r²SCAN ΔSCF on r²SCAN+rVV10 geometries gives a surface Zr atom (bonded to 6 O, and to Br of the adsorbate; 1.3 Å below the adsorbate-free surface's top heavy atom; one of 3 alike) beside reacted SiBr4 (split into Br3Si (on O and Zr) and Br (on Zr)) on clean (1̄11) face of ZrO₂ in the monoclinic phase (coverage 0.75 per nm²) (remark: its lab check passed, but had no case like this; its calibration, in a metal, may not carry over; other products may be lower; less sure for a transition metal in a compound) a Zr 3d5/2 core ionization energy (relative to the vacuum level of the surface with no adsorbate, calibrated using one experimental peak) of 186.70 eV.
HSE06 ΔSCF on r²SCAN+rVV10 geometries predicts that a Zr atom (bonded to 4 O, and to O of the surface) of intact adsorbed Zr(OEt)4 on α-cristobalite SiO2(101) with 4.9 single silanols per nm² (coverage 0.61 per nm²) (remark: its lab check passed, but had no case like this; its calibration, in a metal, may not carry over; less sure for a transition metal in a compound) has a Zr 3d5/2 core ionization energy (relative to the vacuum level of the surface with no adsorbate, calibrated using one experimental peak) of 187.06 eV.